gaseous Cu(NMe2)2⁺, singlet, cation of: bis(dimethylamido)copper by r²SCAN-D4//ωB97X-D3(BJ) (remark: a ground state's spin is unsure) → ΔE_elec(triplet − singlet) 0.08 eV
wurtzite GaN with Li on 12.5% of the cation sites and Hf on 25% of the cation sites, stress-free, one quasi-random Ga30Hf12Li6N48 cell, single domain by DFT-HSE06 (remark: not checked against measurements) → C11 260 GPa, C12 118 GPa, C13 105 GPa, C33 155 GPa, C44 79 GPa
S substituting for Ti at the coincidence interface of C54 TiSi2(001) with Ta-terminated WC-type TaN(0001), one solute atom per 1.38 nm², matched at 7:19 surface cells, rotated by 4.2°, TaN strained by -1.2% and -1.8%, with a the shortest axis and c the longest by DFT-r2SCAN (remark: not checked against measurements; an idealized interface, with no sites tried inside the TaN; the host has moments that may be an artifact; the conductor would break within itself first) → energy of segregation to the TaN free surface created by fracture, from a substitutional site in bulk TiSi2 (negative if exothermic) -6.96 eV
Cu dissolved interstitially in amorphous silicon nitride SiN:H with 20% H, q = +2, midgap Fermi level, mean over the most stable site in each supercell by DFT-r2SCAN (remark: not checked against measurements; the glass is a bond-switching model; the glass settled further in some cells; the guest binds to a flaw of the glass in some cells) → solution energy with bulk copper as the reference state 3.78 eV, solution energy relative to a free Cu atom -0.12 eV
dipolar dissociation (DD) channel e⁻ + Pd(OAc)2 → [OAc]⁻ + [Pd(OAc)]⁺ + e⁻ (gas phase) by PBE0-D3(BJ)//ωB97X-D3(BJ) (remark: not checked against measurements) → thermochemical threshold Eth(0 K) 8.84 eV
wurtzite ZnO (space group P63mc), F on O's site next to a vacancy of Zn, charge +1, spin 1, about Cs symmetry, nucleus: O with 4 Zn at 1.95 to 1.98 Å, 3.02 Å from the atom with the most spin, mean of 2 alike by DD-PBE0 on HSE06 geometries → isotropic hyperfine parameter a for ¹⁷O -1.73 MHz, ¹⁷O anisotropic hfi parameter (A∥ − a)/2 -3.08 MHz, ¹⁷O quadrupolar coupling constant CQ -0.63 MHz, Voronoi spin population of the atom 0.033 electrons
MoP2 (space group Cmc21), r2SCAN structure, axes a < c < b by LAK → ballistic-limit conductance per cross-sectional area, current crossing the (001) plane 0.176 ×10¹⁵ S/m², ballistic-limit conductance per cross-sectional area, current crossing the (100) plane 0.154 ×10¹⁵ S/m², ballistic-limit conductance per cross-sectional area, current crossing the (010) plane 0.0865 ×10¹⁵ S/m², ballistic-limit conductance per cross-sectional area, current crossing the (110) plane 0.151 ×10¹⁵ S/m², ballistic-limit conductance per cross-sectional area, current crossing the (101) plane 0.159 ×10¹⁵ S/m², ballistic-limit conductance per cross-sectional area, current crossing the (011) plane 0.170 ×10¹⁵ S/m²
atomic B adsorbed on Ru/Si-terminated CsCl-type RuSi(110) by optB88-vdW//rev-vdW-DF2 (remark: the same calculation in rev-vdW-DF2 missed its lab check) → reaction energy of formation from gaseous BH3 and gaseous H2 -0.07 eV
H atom elimination from SnH3(CF3) upon gas-phase electron capture to leave the SnH2(CF3)⁻ anion by PBE0-D3(BJ)//ωB97X-D3(BJ) (remark: not checked against measurements) → thermochemical threshold Eth(0 K) 0.58 eV
O atom loss from gaseous HCO to form CH by ωB97M-V//ωB97X-D3(BJ) (remark: not checked against measurements) → ΔE_diss(0 K) 8.29 eV
dehydrated amorphous SiO2 with 1.4 free OH groups per nm² and strained, exposed Si atoms, reaction GeH4 → GeH3* + H* (opening one of the surface's Si-O bonds), 1.45 nm² periodic slab, gas held at 10 Pa by transition-state theory on rev-vdW-DF2//r²SCAN+rVV10 (remark: this method missed its lab check on sticking probabilities; one patch of a glass that a learned potential made; the product can fall back, so it assumes a further step that takes 1 s; the slab has a lower form) → log10(net TOF / s⁻¹) at 150 °C, without competing reactions -3.3, log10(net TOF / s⁻¹) at 250 °C, without competing reactions -4.4, log10(net TOF / s⁻¹) at 350 °C, without competing reactions -5.6, log10(net TOF / s⁻¹) at 450 °C, without competing reactions -6.5
the gas-phase dissociative ionization e⁻ + CuClBr → CuCl⁺ + Br + 2 e⁻ by B2GP-PLYP-D3(BJ)//ωB97X-D3(BJ) (remark: not checked against measurements) → thermochemical threshold Eth(0 K) 11.48 eV
H-terminated Si(110) (except at the reaction site), reaction Si3H8(g) → Si3H7* + H* (dissociative adsorption) at two bonded surface atoms (bare Si and bare Si), slab area 1.25 nm² per cell by r²SCAN+rVV10 → Si-Si distance at the transition state (a bond that the reaction forms) 2.81 Å, saddle-point distance R(H···Si) of the bond formed in the reaction 1.58 Å, saddle-point distance R(Si···H) of the bond broken in the reaction 1.78 Å
fluorinated (-111) facet of m-HfO2 carrying 18.3 F per square nanometre, reaction Hf* + 4 F* + 3 Sn(acac)2(g) → Hf vacancy + HfF(acac)3(g) + 3 SnF(acac)(g) at a top Hf atom (originally bonded to already come out onto the surface, 6.3 Å from its site, and has 6 F), rebuilt surface geometry, in-plane cell area 1.31 nm² by r²SCAN+rVV10 (remark: this method missed its lab check on which materials etch; the surface has many rebuilt forms, and lower ones may exist; the surface is metastable, as it has a lower form) → overall ΔE per removed atom 1.85 eV
Si(001)/SiO2/HfO2 stack, O atom (bonded to 2 Si at 1.63 to 1.64 Å with an angle of 124°; 1.7 Å into the amorphous SiO2 from the SiO2/HfO2 interface nearest the channel's lower face) in a stack by DFT-HSE06 (remark: one small model of the interface) → ground-state O partial charge from intrinsic atomic orbitals -0.91 e
AlB2-type magnesium diboride (space group P6/mmm, no. 191) by RPBE + Boltzmann transport (remark: the same calculation in r2SCAN missed its lab check) → electrical resistivity due to phonon scattering at 673 K, current along a 24.6 uOhm cm, phonon-limited electrical resistivity along c at 673 K 22.7 uOhm cm, directionally averaged electron-phonon resistivity at 673 K 23.9 uOhm cm
clean α-Al2O3(0001) surface, N atom (bonded to 2 C and Zr) of intact adsorbed Zr(NMe2)4, areal coverage of 0.73 per square nanometer by PBEsol ΔSCF on r²SCAN+rVV10 geometries (remark: not checked against measurements) → N 1s CLS (reference: N coordinated to 2 C and 1 Zr in a free Zr(NMe2)4 molecule) -0.02 eV
[VF(OH)(H2O)4]⁺(aq), octahedrally coordinated, triplet spin state by ωB97M-V/SMD//B3LYP-D4 with no outer waters → highest occupied orbital eigenvalue εH -9.422 eV, LUMO eigenvalue (state may have diffuse character) 0.385 eV, ΔE_solv (continuum model) -353.5 kJ mol⁻¹, dipole moment about the center of mass 7.44 D
gaseous CuH(hfac)⁻, anion of: (hexafluoroacetylacetonato)hydridocopper by ωB97M-V//ωB97X-D3(BJ) → ground-state spin multiplicity (2S + 1) 1
bare W(110) slab, isopropoxodimethylaluminium adsorbed on a full inhibitor layer of (dimethylamino)trimethylsilane (bound by SiMe3(NMe2) → SiC5H14N* + ½ H2; 2.0 per nm²), simulation cell cross-section 1.48 nm² by transition-state theory on r²SCAN+rVV10 (remark: not checked against measurements; with estimated vibrations) → Arrhenius activation energy for molecular desorption (250 °C) 0.47 eV, log10 A (s⁻¹), molecular desorption, 250 °C 17.6, base-10 logarithm of the rate constant for desorption of the intact molecule in s⁻¹ at 150 °C 11.9, base-10 logarithm of the rate constant for desorption of the intact molecule in s⁻¹ at 250 °C 13.0
w-aluminum nitride, Ni incorporated on the Al sublattice, uncharged, 3 unpaired e⁻ by DFT-r2SCAN → Ni off-site displacement Δr 0.00 Å
[Al(C2H3O2)2(H2O)4]⁺(aq) + C2H3O2⁻(aq) ⇌ [Al(C2H3O2)3(H2O)3](aq) + H2O, ligand, in any protonation state: acetate by PBE0-D3(BJ)/SMD//B3LYP-D4 with no outer waters (remark: the same calculation in ωB97M-V/SMD missed its lab check; the method's mean absolute error on like measurements is 8.8 log units) → log K for binding at 25 °C 9.9
cubic cobalt monosilicide (space group P213, no. 198), hop of a host Si atom into an adjacent Si vacancy, 2.71 Å hop along (-0.19, 0.31, 0.5) in fractional coordinates by DFT-PBEsol (remark: not checked against measurements; not relaxed in its magnetic state) → activation barrier for the jump 1.03 eV
amorphous oxide of Ga and Zn in the atomic ratio 5:1, Ga atom (bonded to 5 O; 2.59 Å from the defect) at interstitial H (charge +1; as a hydroxyl; nearest metals Zn at 2.4 Å, Ga at 2.6 Å, Ga at 2.6 Å, Zn at 2.8 Å and Zn at 2.8 Å) by DFT-r2SCAN (remark: not checked against measurements; a learned potential made the glass; without the cell's charged background, about 0.2 eV higher per unit of positive charge; with the core hole its sign may differ) → Ga 1s binding energy shift in the initial-state approximation, relative to the Ga mean in the pristine film -0.12 eV, change in the atom's initial-state Ga 1s binding energy on introducing the defect 0.26 eV